FeMnNi2PdPt3 in Amm2, orthorhombic by PW91 -> magnetic moment per atom 1.19 μ_B/atom
Br3Fe in R-3, rhombohedral, nanosheet, 1 layer by rev-vdW-DF2 -> magnetic moment per atom 1.25 μ_B/atom
MnSe2 (001) in Pa-3, cubic, 8.7 Å film by DFT (r2SCAN) (remark: not the ground state) -> magnetic moment per atom 0.91 μ_B/atom
CaMnO6SrTi in Pmmm, orthorhombic by LDA+U -> magnetic moment per atom 0.30 μ_B/atom
L10 FeNi (110), 7.0 Å film by DFT (LDA) -> magnetic moment per atom 1.65 μ_B/atom
C1b MnNiSb (110), 10.3 Å film by DFT-PBEsol -> magnetic moment per atom 1.33 μ_B/atom
Se2V in P-3m1, trigonal by DFT (r2SCAN) (remark: not the ground state) -> magnetic moment per atom 0.34 μ_B/atom
ClINi in R3m, rhombohedral, nanosheet, 3 layers by MS2 -> magnetic moment per atom 0.66 μ_B/atom